DFT results

r²SCAN predicts that near-interfacial V_O defect with one N atom added, a-Al2O3 on a-InGaZnO4 (2.4 Å into the amorphous InGaZnO4 from interface 1) (remark: one site in one model; not checked against measurements) has an energy required to remove the N atom to a free neutral atom at fixed defect charge 0 of 4.29 eV.
ωB97M-V//ωB97X-D3(BJ) predicts that the unimolecular decomposition WI3⁻ → I⁻ + WI2 in vacuum (remark: not checked against measurements) has an E_diss at 0 K of 2.50 eV.
r2SCAN+rVV10//rev-vdW-DF2 predicts that the dissociation of adsorbed MoO(NH) into adsorbed Mo(NH) and O on Mo/N-terminated β-Mo2N(001) (remark: this method puts whole depositions too far uphill; the program warned about an electronic state) has a ΔE_rxn (species adsorbed separately) of 1.76 eV.
r2SCAN+rVV10 gives one Pb atom on free-standing monolayer 1H-MoSe2 with one Se vacancy in the upper face (at the transition state for passing through) a sheet deformation energy of 6.14 eV.
transition-state theory on r2SCAN+rVV10 gives phenol adsorbed on clean W(110) surface (1.13 nm² cell) an Arrhenius parameter E_a of molecular desorption at 250 °C of 3.19 eV, a log₁₀ of the Arrhenius prefactor for desorption of the intact molecule, in s⁻¹, at 250 °C of 19.0, a log10 of the rate coefficient for molecular desorption in s⁻¹ at 150 °C of -19.0, a log10 of the rate coefficient for molecular desorption in s⁻¹ at 250 °C of -11.7, a log10 of the rate coefficient for molecular desorption in s⁻¹ at 350 °C of -6.8 and a log10 of the rate coefficient for molecular desorption in s⁻¹ at 450 °C of -3.3.
r²SCAN predicts that an O atom (bonded to 2 Ga and 1 Zn; to 3 Ga without the defect; 1.59 Å from the defect) at an O vacancy holding one H (charge +1; as H on metal; the missing O was bonded to 2 Ga and 1 Zn; nearest metals Ga at 1.7 Å, Zn at 1.9 Å, Ga at 2.1 Å, Ga at 2.9 Å and In at 3.5 Å) in amorphous oxide with a metal composition of In:Ga:Zn = 1:3:2 (remark: such values missed their lab check; a learned potential made the glass) has a C_Q (e²qQ/h) of ¹⁷O of 5.06 MHz and an asymmetry parameter η of the electric field gradient tensor of 0.47.
r2SCAN+rVV10//rev-vdW-DF2 gives the reaction Al(C2H5)2(acac)* → Al(C2H5)2* + acac* on Al/Ir-terminated IrAl(110) (acac: acetylacetonate) (remark: this method puts whole depositions too far uphill; a bond is so stretched that an adsorbate may be little more than its pieces) a ΔE_rxn (species adsorbed separately) of 0.51 eV.
r2SCAN+rVV10 gives SF4 adsorbed on clean cubic TaN(100) (distorted) (coverage 0.65 per nm², reacted: split into S (on Ta) and 4 × F (on Ta), 4 S-F bonds opened) (remark: the thin slab distorts; the surface is metastable, as it has a lower form) a total Bader charge of the atoms originally in the adsorbate of -3.42 e and a ΔWF on adsorption of 1.36 eV.
HSE06 gives Au on Si's site next to interstitial H in diamond cubic Si [Fd-3m] (charge 0, spin 1, about Cs symmetry, nucleus: Si with 3 Si at 2.33 to 2.35 Å and 1 Au at 2.48 Å, 2.48 Å from the atom with the most spin, mean of 2 alike) (remark: the ground state is unsure; the isotropic part lacks core polarization) a weakest principal silicon-29 hyperfine coupling of -44.3 MHz, a median-magnitude eigenvalue of A(²⁹Si) of -45.2 MHz and a ²⁹Si principal hyperfine coupling constant of largest magnitude of -96.3 MHz.
PBEsol on r2SCAN geometries gives Zr on Ti's site at the stacking fault on (001) in TiSi2 (titanium disilicide) [Fddd, orthorhombic] (with a shift of 1/4[110], axes b < a < c) (remark: not checked against measurements) a ΔE_seg (site adjacent to the fault plane, nearest position, negative = segregation favored) of -0.044 eV and a ΔE_seg (most favorable site near the fault, negative = segregation favored) of -0.065 eV.
r²SCAN predicts that Mo substituting for Al in GaAl3P4 [P-43m, cubic] (an ordered alloy) (remark: the spin is unsure) has a number of unpaired electrons in the +1 charge state of 2, a number of unpaired electrons in the -1 charge state of 0.0 and a Mo site-projected magnetic moment inside the PAW augmentation sphere, defect charge +1 of 1.61 μ_B.
rev-vdW-DF2//r2SCAN+rVV10 predicts that the etch step *PtCl2 + *Cl → PtCl3(g) (the Pt is an adatom, and takes Cl from the terrace) on Pt(111) with a terrace Cl coverage of 0.9 nm⁻² (1.07 nm² cell) (remark: not checked against measurements; a higher saddle may lie on the way; its electronic state is in doubt; the open-shell product is less sure) has an effective activation energy E_a,eff (largest uphill climb from any state to a later one, desorption included) of 3.78 eV.
ωB97M-V//ωB97X-D3(BJ) predicts that the gas-phase reaction HfCpCl3 + Si(NH2)(OSiH3)3 → Hf(NH2)CpCl2 + SiCl(OSiH3)3 (second reactant: a molecular model of an amino group on oxide; surface modeled: silicon oxynitride) (remark: not checked against measurements; the saddle lies below the separated products; another of the model's groups binds in the highest saddle, which may lie too low) has an enthalpic barrier at 298 K from infinitely separated reactants along the singlet reaction path of 16.7 kJ mol⁻¹.
PW6B95-D3(BJ)//ωB97X-D3(BJ) gives the gas-phase silylation reaction Ta(CH3)3Cl2 + Si2H6 → Ta(SiH3)(CH3)3Cl + SiH3Cl (remark: not checked against measurements) a heat of reaction ΔH at 298 K of 91.0 kJ mol⁻¹.
RPBE//rev-vdW-DF2 gives the CH2CHCHCHCHCH ring adsorbed on Mo(111) (remark: the same calculation in rev-vdW-DF2 missed its lab check) a formation energy with CH4(g) and H2(g) as reference states of 6.60 eV.
r2SCAN+rVV10//rev-vdW-DF2 predicts that the reaction Al(C2H5)2* + TiCl4* → Al(C2H5)2Cl* + TiCl3* on Al-terminated Al3Ti(110) (remark: the same calculation in rev-vdW-DF2 missed its lab check; may include the slab's own magnetism) has an E_act vs. separately adsorbed reactants of 0.53 eV.